crystal & system & functional & remark & total arsenic spin population [electrons] & total gallium spin population [electrons] & total platinum spin population [electrons] \\
\hline
zinc blende gallium arsenide & platinum atom occupying a gallium lattice site (Pt_Ga), +1 charge state, spin-1, near-Cs symmetry & PBEsol on HSE06 geometries & the ground state is unsure; sensitive to the k-mesh & 1.11 & 0.39 & 0.50 \\